Calculated properties

scheelite-type NaCeMo2O8 (space group I-4, No. 82) / r2SCAN+U / volumetric mass density: 4.93 g/cm^3 / decomposition energy (negative if stable): -27 meV/atom
ordered chalcopyrite ZnSnP2 / the study of doping limits (r2SCAN, against HSE06's band edges) / VBM-referenced Fermi energy at the hole-doping limit: 0.00 eV / n-type doping limit below the CBM: 0.19 eV
(0001) GeAs2Se4 surface (space group R-3m, No. 166) / r2SCAN+rVV10 / surface energy: 0.17 J/m2
MnNi6Zn (space group Fm-3m, No. 225) / r2SCAN / G-modulus: 91 GPa / E-modulus: 235 GPa